Calculated properties

## zinc-blende SiC
r2SCAN results
energy relative to the Cm structure: -713.1 meV/atom